| formula | space group | system | theory | remark | result |
|---|---|---|---|---|---|
| pristine tantalum (110) substrate | - | Ta atom (in Cl3Ta; bonded to 3 Cl, and to 4 Ta of the surface) of reacted TaCl5 (split into Cl3Ta (on Ta) and 2 × Cl (on Ta)), adsorbate coverage of 0.81 per nm² | r²SCAN on r²SCAN+rVV10 geometries | other products may be lower | ground-state Bader charge of Ta 0.82 e; atoms-in-molecules (AIM) charge on Ta with the core vacancy present and its charge counted 0.34 e; number of electrons gained by the adsorbate on core-hole formation from Bader analysis, which overestimates the charge transfer 1.34 |
| monoclinic zirconium(IV) oxide | - | Pt dopant on a Zr site (Pt_Zr), charge +2, spin 1, about C1 symmetry, nucleus: Pt with 6 O at 1.93 to 1.98 Å, part of the defect, 1.96 Å from the atom with the most spin | r²SCAN on HSE06 geometries | transition-metal guests' couplings missed their lab check; a lower, rearranged state exists; the orbital term is left out, and may be large; in a test radical the isotropic part was over 25% off the all-electron value | ¹⁹⁵Pt dipolar hyperfine constant A_dip (A_∥ = A_iso + 2A_dip) -58.5 MHz |
| α-cristobalite SiO2(101) surface with 4.9 single silanol groups per nm² | - | C atom (in C6H18N3Zr; bonded to 3 H and N; one of 2 alike) of the adsorbed product of the step O-Zr(NEtMe)3* + NH3 → O-Zr(NH2)(NEtMe)2* + HNEtMe (earlier: Zr(NEtMe)4 binds at O-H and loses NEtMe as HNEtMe), adsorbate coverage of 0.61 per nm² | r²SCAN ΔSCF on r²SCAN+rVV10 geometries | its lab check passed, but had no case like this; the product may have lower forms | C 1s core ionization energy (relative to the vacuum level of the surface with no adsorbate, calibrated using one experimental peak) 290.79 eV |
| amorphous InGaZnO4 with 6.9 OH per nm² | - | Al atom (in C2H5Al; bonded to C, and to 3 O of the surface) of the adsorbed product of the step O-H* + O-AlEt2* → (O)2AlEt* + C2H6 (earlier: AlEt3 monomer binds at O-H and loses Et as C2H6), coverage 0.86 per nm² | PBEsol ΔSCF on r²SCAN+rVV10 geometries | not checked against measurements; one small patch, and a learned potential made the glass; the surface is metastable, as it has a lower form; the product may have lower forms | ΔE_B(Al 2p3/2) vs. gas-phase Al(C2H5)3 (Al bonded to 3 C) -1.01 eV |
| m-HfO2(-111) fluorinated to 18.3 F atoms/nm² | - | one impact of a neutral 25 eV Xe atom, normal incidence at 0 K, aimed 0.1 Å off the highest Hf, the path missing an F 1.8 Å above the top by 0.54 Å and a top-level Hf by 0.10 Å, z measured downward from the host's highest atom, negative above it | r²SCAN molecular dynamics | one trajectory, not a mean | depth of the projectile at t = 1.3 fs -5.35 Å; depth of the projectile at t = 11.6 fs -4.73 Å; depth of the projectile at t = 22.3 fs -4.08 Å; depth of the projectile at t = 33.2 fs -3.46 Å; depth of the projectile at t = 47.1 fs -2.80 Å; depth of the projectile at t = 63.7 fs -2.14 Å |
| Si2N2O (disilicon dinitride oxide) | Cmc2_1 | Sb dopant on a Si site (Sb_Si), overall spin moment 0 μB when the defect charge is +1, 1 μB when it is 0 | HSE | such barriers missed their lab check, and real ones can be far lower | classical hole capture barrier at charge 0 from the configuration coordinate diagram 0.48 eV; Marcus barrier for hole capture in charge state 0 0.30 eV |
| clean (10-10)-oriented GaN surface | - | F atom (bonded to W, and to Ga of the surface; F-W 2.17 Å, F-surface Ga 1.92 Å) of intact adsorbed WF6, adsorbate coverage of 1.01 per nm² | HSE06 ΔSCF on r²SCAN+rVV10 geometries | not checked against measurements; partly dissociated, with a bond stretched by over 18% | ΔBE(F 1s) vs. F bonded to W in WF6(g) -3.48 eV |
| GaAs (gallium monoarsenide) | - | W dopant on a Ga site (W_Ga), most stable configuration of each charge state | HSE | - | trace of the relaxation volume tensor for q = +1, E_F at the VBM 5.1 Å³; relaxation volume ΔV_rel of the +1 charge state, Fermi energy at the conduction band edge 23.8 Å³; slope of defect formation energy vs. (001) biaxial tensile strain, charge state +1, Fermi level at VBM -26 meV/%; rate of change of formation energy with axial tensile strain, stress applied along [110] only, charge +1, electron chemical potential at the valence band maximum -13 meV/% |
| Zn adatom on a freestanding 2H-MoS2 monolayer | - | - | rev-vdW-DF2 | - | charge state with the lowest formation energy at midgap E_F 0.00 e |
| gas-phase dissociative electron attachment e⁻ + CoCp(PF3) → CoCp⁻ + PF3 | - | - | PBE0-D3(BJ)//ωB97X-D3(BJ) | not checked against measurements; a structure keeps a stray imaginary mode | thermodynamic threshold energy at 0 K 1.09 eV |
| C (carbon) | Fd-3m | B–C complex (B_C–C_i), charge 0, spin 1/2, about Cs symmetry, nucleus: C with 3 C at 1.25 to 1.44 Å and 1 B at 1.89 Å, part of the defect, 1.25 Å from the atom with the most spin | r²SCAN on HSE06 geometries | - | net unpaired spin inside the atomic Voronoi polyhedron -0.026 electrons |
| antipolar o-Hf0.5Zr0.5O2 (Pbca) with 12.5% Ga cation substitution compensated by 3.12% vacancies on the O sublattice | - | film constrained in plane to the (111) net of the polar phase, biaxially strained by -2%, own lowest-energy orientation, alloy modeled by one Hf14Zr14Ga4O62 SQS | r²SCAN+rVV10 | - | effective CN of O 3.3; mean interatomic distance from O to its bonded neighbors 2.101 Å |
| V_N–Cl complex near the Si3N4/polar Al0.25Ga0.75N interface | - | within Al0.25Ga0.75N at 1.4 Å from interface 1, formed by Si3N4 and the metal-polar (0001) surface of Al0.25Ga0.75N | HISS | one site in one model; shallow levels aren't counted | charge state stable throughout the band gap of Al0.25Ga0.75N 2 e |
| reaction SiN(CH3)2* → N(CH3)2* + Si* on Ni/Si-terminated NiSi(010) (axes b < a < c) | - | - | harmonic transition-state theory on rev-vdW-DF2 | this method missed its lab check on barriers | lg(k_fwd/s⁻¹) at 200 °C 11.0; lg(k_fwd/s⁻¹) at 300 °C 11.4; lg(k_fwd/s⁻¹) at 400 °C 11.7; log10 of the reverse rate constant in s⁻¹ at 300 °C, per site at unit coverages 11.8 |
| pristine copper (100) substrate | - | surface Cu atom (bonded to 2 H and 8 Cu; 0.1 Å above the adsorbate-free surface's top heavy atom) beside the adsorbed product of the step H2 → H* + H* (H2 dissociates at a bond to H), adsorbate coverage of 0.99 per nm² | PBEsol ΔSCF on r²SCAN+rVV10 geometries | the product may have lower forms | Cu 2p3/2 BE (vs. E_F, one-point calibration to experiment) 932.81 eV; XPS chemical shift of Cu 2p3/2 from the substrate component 0.00 eV |
| pristine (111) facet of Ir | - | ordered monolayer of the alkyne C12H5F17 (R-C≡CH → RCC* + ½ H2, R = 1H,1H,2H,2H-perfluorodecyl), 3.14 molecules/nm², 2 per cell | BEEF-vdW on rev-vdW-DF2 geometries | not checked against measurements | work function of the unfunctionalized surface 5.72 eV |